With N12-SX, we obtain for Al2AuPt3Y2 (space group P3m1, no. 156) a DOS near E_F (about ±0.2 eV) of 0.457 states/eV per atom.

With PBEsol, we obtain for InScY2N4 (space group P4/mmm, no. 123) (under biaxial strain of +3% in the (001) plane) (remark: without LO-TO splitting) an ω_max(Γ) of 510 cm^-1.

Calculations on Pd2LuSi2 (space group I4/mmm, no. 139) with HSE06 yield a DOS near E_F (about ±0.2 eV) of 0.383 states/eV per atom.

With PBEsol, we obtain for MgSe (space group R3m, no. 160) a Voigt–Reuss–Hill shear modulus of 14.78 GPa, an E_Hill of 40.22 GPa, an elastic stiffness c11 of 70.02 GPa, an elastic stiffness c12 of 40.76 GPa and an elastic stiffness c13 of 34.78 GPa.